Simulation summary

1. intermetallic PdNiSn2 (space group Pmn21), (100) face, slab thickness = 3.9 Å: DFT-PBEsol surface energy 1.2 J/m2
2. orthorhombic perovskite CaMnO3, (100) face, slab thickness = 5.3 Å: LAK (remark: not the ground state) ionization energy 5.9 eV